Calculations on a 2D slab of WSeS (tungsten sulfoselenide) with GFN1-xTB (tight binding) (remark: doubtful: the cell and its end members may not have kept one structure) yield an energy of mixing from WSe2 and WS2 as such sheets of -7.07 meV/atom.

With DFT-PBE, we obtain for a 2D slab of W₃Se₅S (remark: doubtful: it includes the strain energy of another functional's geometry) an energy of mixing from WSe2 and WS2 as such sheets of -0.014 meV/atom.